Calculated properties

c-indium sesquioxide, complex formed by a native oxygen interstitial and substitutional zirconium on the indium site (O_i–Zr_In), charge 0, spin 1/2, on the In site with 6 O at a mean 2.19 Å, about C1 symmetry, nucleus: In with 6 O at 2.12 to 2.27 Å, 2.59 Å from the atom with the most spin | DFT-HSE06 (remark: this charge is never the stable one; the isotropic part lacks core polarization) | isotropic part of the ¹¹⁵In hyperfine interaction -82.3 MHz | b(¹¹⁵In) (A∥ = a + 2b) 2.62 MHz
zinc-blende indium monophosphide [F-43m], complex formed by substitutional silicon on the indium site and substitutional oxygen on the phosphorus site (Si_In–O_P), charge +1, spin 1/2, about Cs symmetry, nucleus: In with 4 P at 2.55 to 2.58 Å, 4.17 Å from the atom with the most spin, mean of 2 alike | DFT-HSE06 (remark: this charge is never the stable one; the isotropic part lacks core polarization) | isotropic part of the ¹¹⁵In hyperfine interaction 55.5 MHz | b(¹¹⁵In) (A∥ = a + 2b) 3.58 MHz